TiPtCuAl(110) (space group F-43m), film thickness 10.8 Å by r2SCAN meta-GGA -> calculated band gap 0.00 eV
Pd2Te2SeS (space group P3m1), free-standing 2D crystal, thickness 1 layer by rev-vdW-DF2 -> calculated band gap 0.00 eV
Na2Ta2SeS3 (space group P3m1) by HISS -> calculated band gap 1.09 eV
ZrTaRu(110) (space group I4mm), film thickness 11.3 Å by DFT (PBEsol) -> calculated band gap 0.00 eV
CdIn4P4Se (space group R3m), (11-20) surface, 8.4 Å film by HSE12 -> calculated band gap 2.16 eV
MnSi2, (001) film, about 15 Å thick, with Ge for the outermost Si by HSEsol -> calculated band gap 0.00 eV
CaI2 (space group R-3m) by HSE06+D3 -> calculated band gap 4.70 eV; vs experiment: CaI2 (P-3m1): band gap = 6.0 eV
PdPtNi4B2 (space group Amm2) by HSE12+SOC (remark: doubtful: it relaxed to a cell whose proportions differ from the given one's by over 8%) -> calculated band gap 0.00 eV